Calculated properties

ScRu2Bi [Fm-3m] by r2SCAN → permittivity at 633 nm (ε1) 15, permittivity at 633 nm (ε2) 31
Ni2Rh4IrPt intermetallic [P4/mmm] by r2SCAN → permittivity at 633 nm (ε1) -28, permittivity at 633 nm (ε2) 37
MgRh3Zn4 [P4/mmm] by r2SCAN → permittivity at 633 nm (ε1) -5.3, permittivity at 633 nm (ε2) 20
strontium nickel iridium phosphide (SrNiIrP2) [I-4m2] by r2SCAN → permittivity at 633 nm (ε1) -3.0, permittivity at 633 nm (ε2) 7.4
Mg2Zn3Sn intermetallic [P6_3/mmc] by r2SCAN → permittivity at 633 nm (ε1) -19, permittivity at 633 nm (ε2) 37
Sc2Ni2Sn3 [Cmcm] by r2SCAN → permittivity at 633 nm (ε1) 2.9, permittivity at 633 nm (ε2) 18
PdCu3 intermetallic [I4/mmm] by r2SCAN → permittivity at 633 nm (ε1) -10, permittivity at 633 nm (ε2) 15
ScIr2 [P63/mmc] by r2SCAN → permittivity at 633 nm (ε1) 0.23, permittivity at 633 nm (ε2) 46
ScHf2Pd9 [P4/mmm] by r2SCAN → permittivity at 633 nm (ε1) 34, permittivity at 633 nm (ε2) 32
Ca4Ni3In16 intermetallic [P4/mmm] by r2SCAN → permittivity at 633 nm (ε1) -18, permittivity at 633 nm (ε2) 27
Ca2PdAl12 intermetallic [P4/nbm] by r2SCAN → permittivity at 633 nm (ε1) 1.5, permittivity at 633 nm (ε2) 27
AuSbTe [P3m1] by r2SCAN+rVV10 → permittivity at 633 nm (ε1) -32, permittivity at 633 nm (ε2) 23
Ca3Au7Si4 [C2/m] by r2SCAN → permittivity at 633 nm (ε1) 3.2, permittivity at 633 nm (ε2) 19
CoNi intermetallic [Pmmn] by r2SCAN → permittivity at 633 nm (ε1) -13, permittivity at 633 nm (ε2) 32
Ba2InHfO6 [Fm-3m] by r2SCAN → permittivity at 633 nm (ε1) 2.0, permittivity at 633 nm (ε2) 0.20
Sc3RhGaAl2Si2 [Amm2] by r2SCAN → permittivity at 633 nm (ε1) 9.4, permittivity at 633 nm (ε2) 21